First-principles data

crystal	space group	case	functional	remark	result
zincblende GaAs	F-43m	Si<sub>As</sub>–Li<sub>i</sub> complex, charge 0, atom: Li with 1 Si at 2.46 Å, 3 As at 2.52 Å and 6 Ga at 2.80 to 2.91 Å, part of the defect	HSE06 ΔSCF on r²SCAN geometries	such values missed their lab check, which had only other elements; one k-point can split like atoms by about 0.3 eV	Li 1s XPS chemical shift vs. Li on the Ga site (q = -2) 2.70 eV
monoclinic HfO<sub>2</sub>	-	Sn<sub>Hf</sub>–Li<sub>i</sub> complex, charge +1, atom: Li with 5 O at 1.83 to 2.22 Å, 1 Sn at 2.41 Å and 1 Hf at 2.62 Å, part of the defect	HSE06 ΔSCF on r²SCAN geometries	such values missed their lab check, which had only other elements	Li 1s XPS chemical shift vs. Li on the Hf site (q = -3) 1.16 eV